Q: What does HSE06 give for the (001) surface of Fe2Ir (C2/m) (17.5 Å film)?
A: The density of states within about 0.2 eV of the Fermi level is 0.396 states/eV per atom, the spin polarisation near the Fermi level is -32.62 % and the largest spin moment on one atom is 3.392 μB.

Task: estimate the HSE06 result for a (100)-oriented surface of SrCo2Ga2 (No. 139) (thickness t = 8.3 Å) (remark: doubtful: the run may have ended in a false, metastable or unconverged electronic or spin state).
Answer: density of states within about 0.2 eV of the Fermi level 0.207 states/eV per atom and spin polarisation near the Fermi level 71.52 %

Task: estimate the HSE06 result for a (100)-oriented surface of Co3B (No. 62) (thickness t = 5.1 Å).
Answer: density of states within about 0.2 eV of the Fermi level 0.207 states/eV per atom, spin polarisation near the Fermi level -11.92 % and largest spin moment on one atom 2.168 μB

Q: What does WC give for a (100)-oriented surface of CoPt3 (No. 139) (thickness t = 5.7 Å)?
A: The density of states within about 0.2 eV of the Fermi level is 1.523 states/eV per atom and the largest spin moment on one atom is 2.126 μB.

Q: What does WC give for the (010) surface of Mg2Au3Cu (Cmmm) (13.4 Å film)?
A: The density of states within about 0.2 eV of the Fermi level is 0.300 states/eV per atom.

Q: What does LDA give for a (11-20)-oriented surface of VCo2Si3 (No. 160) (thickness t = 7.5 Å)?
A: The density of states within about 0.2 eV of the Fermi level is 0.675 states/eV per atom.

Q: What does PBEsol give for a (100)-oriented surface of Ba2As (No. 139) (thickness t = 4.9 Å)?
A: The density of states within about 0.2 eV of the Fermi level is 1.565 states/eV per atom.

Task: estimate the optB86b-vdW result for a (110)-oriented surface of LaZnSi (No. 109) (thickness t = 7.5 Å).
Answer: density of states within about 0.2 eV of the Fermi level 0.641 states/eV per atom

Q: What does r²SCAN+SOC give for MgHfZrPd (P4mm)?
A: The density of states within about 0.2 eV of the Fermi level is 0.518 states/eV per atom and the mean Fermi velocity is 4.780 10⁵ m/s.

Task: estimate the LDA result for the (110) surface of TiNb (Pm-3m) (9.1 Å film).
Answer: density of states within about 0.2 eV of the Fermi level 1.645 states/eV per atom

Q: What does PBEsol give for a (001)-oriented surface of CoPd2Ni5 (No. 71) (thickness t = 22.5 Å)?
A: The density of states within about 0.2 eV of the Fermi level is 1.325 states/eV per atom, the spin polarisation near the Fermi level is -70.04 % and the largest spin moment on one atom is 1.786 μB.

Q: What does PBEsol+SOC give for UNCl (P4/nmm) (remark: doubtful)?
A: The density of states within about 0.2 eV of the Fermi level is 1.531 states/eV per atom.